First-principles data

## CuC5 (P-3m1)
r2SCAN+rVV10 results
total magnetic moment per atom: 0.01 μB per atom

## ErY3Cu4Ge4 (Pm)
r2SCAN+rVV10 results
modulus of rigidity (G): 53 GPa
elastic modulus: 134 GPa

## Mn2Ti4Mg (R-3m), (10-14) surface
r²SCAN results
γ_surf: 1.69 J m⁻²

## Nb2MgSi (Cmcm)
r²SCAN results
mean atomic volume: 18.1 A^3/atom

## W3MgO8 (P2/m)
r2SCAN+U results
E_form: -2.28 eV per atom

## LaF3 (P-3m1)
r²SCAN results
total magnetic moment per atom: 0.00 μB per atom

## Ti2ZnY2S7 (C2/m)
r²SCAN results
highest magnetic moment on any atom: 0.58 Bohr magnetons
saturation magnetisation μ_0M_s: 0.00 T
energy of the lowest non-ferromagnetic order relative to the ferromagnetic state: -20.1 meV per magnetic atom

## SnCuOF7 (P-1)
r2SCAN+rVV10 results
mean atomic volume: 12.6 A^3/atom

## Sb2SiS6 (C2/c)
r²SCAN results
E_form: -0.43 eV per atom

## Sn2ZrO4 (I4/mmm)
r2SCAN+rVV10 results
B_0: 75 GPa

## Ta13Ge2 (P4_2/m), spin-unpolarized
r²SCAN results
ρ: 15.60 g cm⁻³
crystal binding energy relative to isolated atoms: 7.54 eV per atom
total density of states (TDOS) at E_F: 0.564 per eV per atom

## GdNbSiN4 (Pna21)
r²SCAN results
remark: the magnetic order is undecided
total magnetic moment per atom: 0.00 μB per atom

## CuSi2 (P-3)
r²SCAN results
E_form: 0.05 eV per atom

## VIr2O7 (P2/c)
r2SCAN+rVV10 results
mean atomic volume: 10.3 A^3/atom

## Mn5MoC2 (Cmmm), double counting: fixed, bands: pbesol, kelvin: 600
PBEsol+DMFT at 600 K with a fixed double counting results
relative DMFT spectral weight of the magnetic ions at the poorer gap edge (taken as 0 for no gap or a gap set by a wide band): 0.00 %

## CrYO4 (I4_1/amd)
r2SCAN+U results
total magnetic moment per atom: 0.17 μB per atom

## MgSr2Ge2O7 (P-42_1m)
HSE06 results
calculated lowest direct bandgap: 5.58 eV

## YGe3N5 (P21/c)
r²SCAN results
E_form: -0.42 eV per atom

## MoFeO4 (P-42_1m)
r2SCAN+U results
modulus of rigidity (G): 100 GPa
elastic modulus: 260 GPa

## MoFe3O6 (R-3)
HSE06 results
mean atomic volume: 10.9 A^3/atom

## Sn2Cu3O5 (P1)
r2SCAN+rVV10 results
mean atomic volume: 13.4 A^3/atom

## GeSbAsSe5 (C2/m)
r2SCAN+rVV10 results
ρ: 5.10 g cm⁻³
decomposition energy ΔE_d (compound minus competing phases): 16 meV per atom
crystal binding energy relative to isolated atoms: 3.16 eV per atom

## Co18Lu13H24 (P4/mmm)
r²SCAN results
modulus of rigidity (G): 57 GPa
elastic modulus: 148 GPa

## MoZr2CuN4 (P1)
r²SCAN results
E_form: -1.09 eV per atom